Computed values

- La$_{3}$In$_{7}$ (Cmmm): r2SCAN meta-GGA theoretical density 7.31 g/cm3, energy relative to the most stable decomposition products 55 meV/atom, atomization energy per atom 3.45 eV atom⁻¹, density of states at the Fermi level 0.57 per eV per atom
- SrCaYBiO$_{6}$ (P-1): AMSET (on r2SCAN's bands) electron drift mobility in the photodiode 22.7 cm² V⁻¹ s⁻¹, photodiode hole mobility μ$_{h}$ 1.7 cm² V⁻¹ s⁻¹
- copper aluminium ditelluride (I-42d): AMSET without the carriers' screening of phonons (r2SCAN's bands fitted to HSE06's, with spin-orbit coupling) ratio of POP to total scattering rate for electrons in the pristine crystal at T = 600 K 84 %, best-to-worst-axis S²σ ratio at 600 K from AMSET, at the electron concentration that maximizes the best-axis S²σ 1.3, AMSET-calculated best-axis power factor (PF) at 600 K, maximized over electron concentration 64.2 μW/(cm K²), AMSET n-type conductivity at 600 K for n = 10¹⁹ cm⁻³ 80 S/cm, AMSET carrier mobility at an n-type doping level of 10¹⁹ cm⁻³ and T = 600 K 50 cm² V⁻¹ s⁻¹
- Hf$_{6}$PtC$_{4}$ (Cmcm): Boltzmann equation in r2SCAN proportion of κ$_{L}$ due to wave-like phonon tunnelling at 300 K (Boltzmann equation, r2SCAN) 1.15 %, average relative linewidth ⟨Γ/ω⟩ at 300 K from the r2SCAN phonon Boltzmann equation 0.40 %